PBE0-D3(BJ) run on gas-phase reaction SiH2(NEt2)2 → Si(NEt2)2 + H2 finished: imaginary frequency of the transition state (absolute value) = 1236 cm^-1, shortest Si-H distance in the transition state (breaking bond) = 1.520 Å, longest Si-H distance in the transition state (breaking bond) = 1.744 Å, d(H-H) of the forming bond in the transition state = 1.132 angstrom
PBE0-D3(BJ) run on gas-phase reaction Zn(OEt)2 + HF → ZnF(OEt) + EtOH finished: imaginary frequency of the transition state (absolute value) = 327 cm^-1, F···H separation in the TS structure for the bond undergoing scission = 1.105 angstrom, Zn···O separation in the TS structure for the bond undergoing scission = 1.869 angstrom, d(O-H) of the forming bond in the transition state = 1.256 angstrom, d(Zn-F) of the forming bond in the transition state = 2.149 angstrom
PBE0-D3(BJ) run on gas-phase reaction V(OMe)4 + H2O → V(OH)(OMe)3 + MeOH finished: imaginary frequency of the transition state (absolute value) = 923 cm^-1, O···H separation in the TS structure for the bond undergoing scission = 1.230 angstrom, V···O separation in the TS structure for the bond undergoing scission = 1.986 angstrom, d(O-H) of the forming bond in the transition state = 1.172 angstrom, d(V-O) of the forming bond in the transition state = 2.040 angstrom
PBE0-D3(BJ) run on gas-phase reaction SiH3(NEt2) → SiH3(NHEt) + C2H4 finished: imaginary frequency of the transition state (absolute value) = 966 cm^-1, C···H separation in the TS structure for the bond undergoing scission = 1.751 angstrom, N···C separation in the TS structure for the bond undergoing scission = 1.601 angstrom, d(N-H) of the forming bond in the transition state = 1.130 angstrom